Simulation summary

[optB88-vdW//rev-vdW-DF2] step in which adsorbed CH₃ and adsorbed O react to give adsorbed CH₂ and adsorbed OH on Mo(111) (remark: the same calculation in rev-vdW-DF2 missed its lab check): energy barrier measured from the isolated adsorbed reactants = 1.12 eV
[optB88-vdW//rev-vdW-DF2] reaction Ru(PhEt)* + O* → Ru(cyclo[C(CHCH3)CHCHCHCHCH])* + OH* on Ru(10-11), PhEt: ethylbenzene (remark: the same calculation in rev-vdW-DF2 missed its lab check; the barrier may be too low, as DFT didn't follow the whole path): energy barrier measured from the isolated adsorbed reactants = 1.23 eV
[optB88-vdW//rev-vdW-DF2] Ir(111) surface step *Ir(acac)2 + *H → *Ir(acac) + *Hacac, Hacac: acetylacetone (enol), acac: acetylacetonate (remark: the same calculation in rev-vdW-DF2 missed its lab check; the saddle is only one stage's, and another may be higher; the barrier may be too low, as DFT didn't follow the whole path; DFT didn't follow the whole path): energy barrier measured from the isolated adsorbed reactants = 1.07 eV
[RPBE//rev-vdW-DF2] step in which adsorbed CHCHCHCHCO and adsorbed O react to give adsorbed CCHCHCHCO and adsorbed OH on Rh(111): energy barrier measured from the isolated adsorbed reactants = 1.50 eV